Simulation summary

Ge3As2Te2 in R-3m by r2SCAN+rVV10 -> formation energy 0.08 eV per atom
RbLiS in P4/nmm by r2SCAN+rVV10 -> formation energy -1.41 eV per atom
SrBr₂·2H₂O in C2/m by r2SCAN+rVV10 -> formation energy -1.51 eV per atom; vs measured: SrBr2(H2O)2 (phase not stated): formation enthalpy -1330 kJ/mol, or -1.53 eV/atom (single crystal)
LuAuO2 in R-3m by r2SCAN+rVV10 -> formation energy -2.44 eV per atom